Simulation summary

| compound | case | functional | remark | mean energy of the minority-spin W d level in the conduction band above the valence band edge [eV] | bottom of the minority-spin tungsten d level in the conduction band above the valence band edge [eV] | top of the spin-minority W d states lying in the conduction band relative to the valence band maximum [eV] | minority-spin W d-level occupancy in the CB [%] | W character of the minority-spin W d resonance in the conduction band [%] |
|---|---|---|---|---|---|---|---|---|
| InGaZnO4 (R3m) with W on 4% of the Ga sites (4.9×10²⁰ cm⁻³) | crystal with Ga and Zn in separate layers, periodic array of neutral dopants, at the undoped r2SCAN lattice, site symmetry 3m, no spin-orbit coupling | DFT (r2SCAN) | not checked against measurements; another form is close in energy, and other methods may prefer it | 4.37 | 4.19 | 4.58 | 0.0 | 55 |